* MgPd3H in Pm-3m: r2SCAN Pd–H nearest-neighbor distance 1.99 angstrom, Mg–Pd nearest-neighbor distance 2.82 angstrom